## SiB2CS2 [R3m, no. 160]
diffusion Monte Carlo on cohesion (with LDA's fixed nodes, against r2SCAN+rVV10) results
cohesive energy correction ΔE_coh from diffusion quantum Monte Carlo: -0.12 eV per atom

## Al2Ca3As4 [C2/c, no. 15]
diffusion Monte Carlo on cohesion (with LDA's fixed nodes, against r2SCAN+rVV10) results
cohesive energy correction ΔE_coh from diffusion quantum Monte Carlo: -0.32 eV per atom

## α-boron oxide [P3121, no. 152]
diffusion Monte Carlo on cohesion (with LDA's fixed nodes, against r2SCAN) results
cohesive energy correction ΔE_coh from diffusion quantum Monte Carlo: -0.01 eV per atom